Computed values

Formula & Space group & System & Theory & Result \\
\hline
BiInSe2 & P63/mmc & - & r2SCAN+rVV10 & magnetic moment 0.0 μB/atom \\
PbHfSiO$_{5}$ & P$\bar{1}$, No. 2 & - & r2SCAN & formation energy -2.9 eV/atom \\
Hf$_{2}$TiPt$_{2}$AuZn$_{3}$ & Cmcm, No. 63 & gap: HSE06 & PBEsol, with independent particles & thickness for an optical density of 3 at 193 nm 45 nm; film's refractive index n at 193 nm 1.79; film's extinction coefficient k at 193 nm 2.37 \\
Nb5ReNi2B6 & Amm2 & - & r2SCAN & density 9.03 g/cm³; energy above competing phases 29 meV/atom; cohesive energy 6.83 eV/atom; states at Fermi level 0.36 per eV per atom \\
Zr2CN & C2/m & (101) surface & r2SCAN & work function 2.6 eV \\
SiS & Cmc2$_{1}$, No. 36 & - & r2SCAN+D4 & shear modulus 21 GPa; Young's modulus 52 GPa \\
ZnSe2O5 & Pbcn & - & r2SCAN+rVV10 & density 4.78 g/cm³; energy above competing phases -11 meV/atom; cohesive energy 3.73 eV/atom \\
AgRhS$_{2}$ & P3m1, No. 156 & - & G0W0 with spin-orbit coupling & calculated band gap 1.1 eV \\